## Hf3ZrSe5Te3 (P1, No. 1), titanium substitutional on hafnium (next to 4 Se and 2 Te), substitution level 1/6
r²SCAN+D3(BJ) results
energy of substitution: 0.81 eV

## CdZn4Se2Te3 (Cm, No. 8), bismuth substitutional on tellurium (next to 3 Cd and 1 Zn), substitution level 1/9
DFT-r2SCAN results
energy of substitution: 1.94 eV

## Ti5Se4 (I4/m, No. 87), tungsten substitutional on titanium (7-fold site), substitution level 1/15
DFT-PBEsol results
energy of substitution: 1.83 eV

## La3Pt3Ge (P-1, No. 2), zinc substitutional on germanium, substitution level 1/4
SevenNet-0 (machine-learned potential) results
energy of substitution: 0.43 eV

## tungsten (W), substitutional zirconium, substitution level 1/32
DFT-HSE06 results
remark: doubtful
energy of substitution: 0.09 eV

## NiZrP2 (P4/nmm, No. 129), sulfur substitutional on phosphorus (8-fold site), substitution level 1/16
DFT-PBEsol results
energy of substitution: 0.11 eV

## germanium diselenide (GeSe2) (I-42d, No. 122), indium substitutional on germanium, substitution level 1/16
PET-OMat-S (machine-learned potential) results
energy of substitution: -0.16 eV

## V3CrMn (C2/c, No. 15), rhenium substitutional on manganese, substitution level 1/6
DFT-HSE06 results
energy of substitution: -1.91 eV

## A15 niobium-germanium, vanadium substitutional on germanium, substitution level 1/8
MS-PBEl results
remark: doubtful: it includes the strain energy of another functional's geometry
energy of substitution: 0.85 eV

## B2 nickel monoaluminide, indium substitutional on nickel, substitution level 1/16
DFT (LDA) results
remark: doubtful: it includes the strain energy of another functional's geometry
energy of substitution: 3.11 eV

## Y6MnAs2 (P31m, No. 157), gallium substitutional on arsenic, substitution level 1/6
DFT-r2SCAN results
remark: doubtful
energy of substitution: 1.77 eV

## ZrNi4Ag (F-43m, No. 216), copper substitutional on silver, substitution level 1/4
MS0 results
remark: doubtful: it includes the strain energy of another functional's geometry
energy of substitution: -0.05 eV

## V5S8 (C2/m), Zn substituting for S (site 2 of 3), 1 in 16
DFT-PBEsol results
energy of substitution: 1.91 eV

## InAl5As6 (C2, No. 5), cadmium substitutional on indium, substitution level 1/4
DFT-PBEsol results
remark: doubtful
energy of substitution: 0.92 eV

## CaMgSc4O8 (R3m, No. 160), cadmium substitutional on scandium (4-fold site), substitution level 1/16
MS1 results
remark: doubtful: it includes the strain energy of another functional's geometry
energy of substitution: 7.74 eV

## ceria (CeO2) (Fm-3m, No. 225), carbon substitutional on oxygen, substitution level 1/32
DFT-r2SCAN results
energy of substitution: 8.75 eV

## beta-diniobium carbide, rhodium substitutional on niobium, substitution level 1/18
DFT-HSE06 results
energy of substitution: 1.03 eV

## MgHfIr2 (P4/mmm, No. 123), zinc substitutional on magnesium, substitution level 1/8
DFT (LDA) results
remark: doubtful: it includes the strain energy of another functional's geometry
energy of substitution: 0.37 eV

## BaMgGa (P4/nmm, No. 129), calcium substitutional on magnesium, substitution level 1/8
GAM results
energy of substitution: 0.32 eV

## HfNbZn2 (P4/mmm, No. 123), tantalum substitutional on hafnium, substitution level 1/8
MS-PBEl results
remark: doubtful: it includes the strain energy of another functional's geometry
energy of substitution: 0.41 eV

## CsZn4P3 (P4/mmm), Se substituting for P (8-fold site), 1 in 12
PET-OMat-S (machine-learned potential) results
energy of substitution: -0.08 eV

## GaAl7P7As (Cm, No. 8), germanium substitutional on aluminum (site 1 of 7), substitution level 1/14
PET-MAD-S 1.6+D3(BJ) (machine-learned potential) results
energy of substitution: 1.39 eV

## CaZn (R-3m, No. 166), nickel substitutional on zinc, substitution level 1/14
DFT-PBEsol results
energy of substitution: 0.14 eV

## cadmium cyanamide (CdCN2) (R-3m, No. 166), germanium substitutional on carbon, substitution level 1/16
DFT-PBEsol results
energy of substitution: 2.91 eV

## Sc4STe5 (P-1), Se substituting for Te (site 1 of 3), 1 in 15
WC results
remark: doubtful: it includes the strain energy of another functional's geometry
energy of substitution: -0.82 eV

## Hf2AlGe4 (P-4m2), Nb substituting for Hf, 1 in 8
DFT (LDA) results
remark: doubtful: it includes the strain energy of another functional's geometry
energy of substitution: 0.52 eV

## Pb2Ti3O8 (P-1, No. 2), antimony substitutional on lead, substitution level 1/4
PET-OMat-S (machine-learned potential) results
energy of substitution: 0.72 eV

## MgBeSn2As4 (I-4, No. 82), silver substitutional on magnesium, substitution level 1/4
DFT-PBEsol results
energy of substitution: 1.54 eV

## VRh (P4/mmm), W substituting for V, 1 in 16
DFT-r2SCAN results
energy of substitution: 0.55 eV

## Nb4ZnSnC2 (P-6m2, No. 187), cadmium substitutional on zinc, substitution level 1/4
r²SCAN+D3(BJ)-ATM+SOC results
remark: doubtful: it includes the strain energy of another functional's geometry
energy of substitution: 0.21 eV

## Ca3PtNi8 (R-3m, No. 166), strontium substitutional on calcium (20-fold site), substitution level 1/9
r²SCAN+rVV10 results
remark: doubtful: it includes the strain energy of another functional's geometry
energy of substitution: 0.57 eV

## BaYP2O8 (P-3m1, No. 164), silicon substitutional on phosphorus, substitution level 1/6
DFT-HSE06 results
energy of substitution: 2.79 eV